DFT results

hydroxylated hexagonal La<sub>2</sub>O<sub>3</sub>(0001) (10.0 OH/nm²), surface O atom (bonded to 5 La; 3.3 Å below the adsorbate-free surface's top heavy atom) beside the adsorbed product of the step O-H* + AlMe3 → O-AlMe2* + CH4, areal coverage of 0.83 per square nanometer; r²SCAN on r²SCAN+rVV10 geometries (remark: one of several forms of this termination; the surface is metastable, as it has a lower form; the product may have lower forms); ground-state q<sub>Bader</sub>(O) -1.39 e
GaAs, defect pair of oxygen incorporated on the arsenic sublattice and zinc incorporated on the gallium sublattice, charge 0, atom: O with 3 Ga at 2.02 Å, part of the defect; r2SCAN meta-GGA; O Bader charge q (ground state) -1.17 e
bare Pd(111), O atom (bonded to C, and to Pd of the surface) of intact adsorbed acetic acid, coverage 0.95 per nm²; r²SCAN on r²SCAN+rVV10 geometries; ground-state q<sub>Bader</sub>(O) -1.17 e; q<sub>Bader</sub>(O) with the core hole (hole charge included) -0.72 e; ΔN<sub>Bader</sub> of the adsorbate (core-hole state minus ground state, overestimates charge transfer) 0.51
monoclinic HfO2 (space group P21/c), Sr on Hf's site next to a vacancy of O, charge 0, on the O site with 3 Hf at 2.04 to 2.14 Å, atom: O with 2 Hf at 1.95 to 2.05 Å and 1 Sr at 2.27 Å, 2.3 Å from the defect; r2SCAN meta-GGA; O Bader charge q (ground state) -1.29 e; change in O Bader charge relative to the perfect crystal 0.00 e